Computed values

formula, space group, method, mean Bader effective charge Q_B of Cu [e], mean Bader effective charge Q_B of P [e], mean Bader effective charge Q_B of O [e]
Cu3(P2O7)2, P-1, DFT-r2SCAN, 1.51, 3.87, -1.43